Crystal & System & Method & Remark & gas-phase-referenced F 1s CLS (C4F6, F bonded to C, F–C 1.31 Å) [eV] \\
\hline
clean monoclinic HfO2(001) slab & F atom (bonded to C; F-C 1.30 Å; one of 2 alike) of intact adsorbed hexafluorobutadiene, 0.95 nm⁻² coverage & PBEsol ΔSCF on r²SCAN+rVV10 geometries & not checked against measurements; the surface is metastable, as it has a lower form; at best metastable, as a reacted form is lower; a bond of the surface opens & -0.77 \\